{"compound": "HgS", "space_group": "P63mc", "system": "(10-10) surface, 10.8 Å film", "method": "DFT-PBE", "ionization potential [eV]": 5.00, "expt.": "HgS (phase not stated): ionisation energy = 5.9 eV (photoelectric threshold)"}
{"compound": "PdPtGeSi", "space_group": "Pmn21", "system": "(100) surface, 5.4 Å film", "method": "DFT-PBEsol", "work function [eV]": 4.70}
{"compound": "PtCo2Si6", "space_group": "Immm", "system": "(001) surface, 17.1 Å film", "method": "DFT-PBEsol", "surface formation energy [J/m^2]": 1.99}
{"compound": "B82-AlZr2(11-20) surface", "system": "film thickness 9.7 Å", "method": "PET-OMat-S (machine-learned potential)", "surface formation energy [J/m^2]": 1.54}
{"compound": "gold(111) surface", "space_group": "Fm-3m, no. 225", "system": "film thickness 7.1 Å", "method": "DFT-PBEsol", "surface formation energy [J/m^2]": 1.02, "expt.": "Au (Fm-3m): mean surface energy = 1.41 J/m² (at melting point, in vacuum, zero creep)"}
{"compound": "LaAlO3", "space_group": "I4/mcm", "system": "(100) surface, 10.8 Å film", "method": "DFT (LDA)", "ionization potential [eV]": 6.56}
{"compound": "rocksalt vanadium monocarbide", "system": "point defect Ta_V, site fraction 1/16", "method": "DFT-r2SCAN", "lattice parameter along the a axis [Å]": 4.175, "average distance from the dopant site to its 6 nearest neighbors [Å]": 2.136, "per-atom volume change ΔV/V_0 [%]": 1.918}
{"compound": "CuYAs2(100) surface", "space_group": "P4/nmm, no. 129", "system": "film thickness 3.9 Å", "method": "vdW-DF", "density of states within about 0.2 eV of the Fermi energy [states/eV per atom]": 0.248}
{"compound": "bcc molybdenum", "system": "point defect Mn_Mo, site fraction 1/32", "method": "PET-OMat-S (machine-learned potential)", "ΔE_sub [eV]": 0.49}
{"compound": "ordered Ta0.2Nb0.8N", "space_group": "P-6m2, no. 187", "system": "point defect S_N (site 1 of 3), site fraction 1/20", "method": "DFT-PBEsol", "lattice parameter along the a axis [Å]": 2.952, "lattice parameter c [Å]": 14.40, "average distance from the dopant site to its 6 nearest neighbors [Å]": 2.325, "per-atom volume change ΔV/V_0 [%]": 2.119}
{"compound": "tetragonal BaTiO3", "space_group": "P4mm", "system": "neutral Ba vacancy, 40-atom cell", "method": "DFT-PBEsol", "remark": "doubtful: the moment doesn't fit the electron count, so bands are partly filled on this k-mesh", "total spin moment per cell [μ_B]": 1.748, "max. atomic spin moment m_s [μ_B]": 0.086}
{"compound": "ordered W0.5Mo0.5S2", "space_group": "Pm, no. 6", "system": "nanosheet, 2 ML", "method": "HSE06@PBE", "remark": "doubtful", "ionization potential [eV]": 5.57}
{"compound": "AgZr2(001) surface", "space_group": "I4/mmm, no. 139", "system": "film thickness 17.9 Å", "method": "DFT-PBEsol", "surface formation energy [J/m^2]": 2.44}
{"compound": "ordered ScGa0.5Al0.5O3", "space_group": "R3, no. 146", "method": "r2SCAN+rVV10", "remark": "doubtful: it includes the strain energy of another functional's geometry", "Sc3AlO6–Ga3AlO6 mixing energy (R3 endmembers as reference) [meV atom⁻¹]": 8.010}
{"compound": "KCaCO3F", "space_group": "P-6m2", "system": "(11-20) surface, 5.2 Å film", "method": "vdW-DF-cx", "ionization potential [eV]": 5.64}
{"compound": "ordered LuTa0.5Nb0.5O4", "space_group": "P2, no. 3", "method": "DFT-r2SCAN", "cell volume per atom [Å³/atom]": 11.9}
{"compound": "InSbSe3", "space_group": "R3m, no. 160", "method": "rVV10", "cell volume per atom [Å³/atom]": 27.5}
{"compound": "GaIn5Te6", "system": "nanosheet", "method": "DFT-PBE", "remark": "doubtful: it includes the strain energy of another functional's geometry", "ΔE_f [eV/atom]": -0.33}
{"compound": "Rh2O3", "space_group": "R-3c", "method": "r2SCAN+D3(BJ)", "theoretical minimum direct band gap [eV]": 1.222, "expt.": "Rh2O3 (III, Pbca): band gap = 1.2 eV"}
{"compound": "elpasolite YNaRb2F6", "system": "point defect Sc_Y, site fraction 1/4", "method": "DFT-PBE", "theoretical maximum bandgap in the neighbourhood of the Fermi energy [eV]": 6.592, "theoretical gap between the highest occupied and lowest unoccupied levels [eV]": 6.592}
{"compound": "NiRu", "space_group": "R-3m, no. 166", "system": "point defect V_Ni^0, nickel-rich, 32 atoms/cell", "method": "DFT-r2SCAN", "energy of formation [eV]": 1.81}
{"compound": "SnPdAg2(100) surface", "space_group": "Pmmn, no. 59", "system": "film thickness 4.7 Å", "method": "DFT (LDA)", "remark": "doubtful: it includes the strain energy of another functional's geometry", "surface formation energy [J/m^2]": 1.18}
{"compound": "BiAgS(010) surface", "space_group": "Pnma, no. 62", "system": "film thickness 6.6 Å", "method": "DFT-HSE06", "electron affinity [eV]": 4.12}
{"compound": "TiWSi2(010) surface", "space_group": "P-6m2, no. 187", "system": "film thickness 7.4 Å", "method": "DFT (LDA)", "density of states within about 0.2 eV of the Fermi energy [states/eV per atom]": 0.820}
{"compound": "Ti4N4SO", "space_group": "Cm, no. 8", "method": "DFT-PBE", "remark": "doubtful", "reciprocal of the direction-averaged inverse hole effective mass [mₑ]": 3.466}
{"compound": "Hg6Si2O7", "system": "point defect Zn_Hg (site 2 of 2) in a sheet, with 16.7% zinc", "method": "HSE06@PBE", "theoretical maximum bandgap in the neighbourhood of the Fermi energy [eV]": 3.089, "theoretical gap between the highest occupied and lowest unoccupied levels [eV]": 3.089}
{"compound": "ordered Zr0.25Ti0.75N(110) surface", "space_group": "P4/mmm, no. 123", "system": "film thickness 10.8 Å", "method": "DFT-PBEsol", "density of states within about 0.2 eV of the Fermi energy [states/eV per atom]": 0.415}
{"compound": "MgZn3O4", "space_group": "Cm", "system": "(010) surface, 6.6 Å film", "method": "HSE06@PBE", "ionization potential [eV]": 7.42}
{"compound": "ZnCd2Te3", "space_group": "Cc, no. 9", "method": "DFT-PBEsol", "theoretical band gap [eV]": 0.80}
{"compound": "NiCoFe2(100) surface", "space_group": "Imm2, no. 44", "system": "film thickness 4.9 Å", "method": "DFT (LDA)", "density of states within about 0.2 eV of the Fermi energy [states/eV per atom]": 1.005, "spin polarisation in the vicinity of the Fermi level [%]": -63.87, "max. atomic spin moment m_s [μ_B]": 2.986}
{"compound": "VNb3Ta2N6", "space_group": "P3, no. 143", "method": "SCAN", "ΔE_f [eV/atom]": -1.30}
{"compound": "Ge2Si", "space_group": "I4/mmm, no. 139", "system": "nanosheet, 1-layer", "method": "DFT (LDA)", "remark": "doubtful", "density of states within about 0.2 eV of the Fermi energy [states/eV per atom]": 0.433}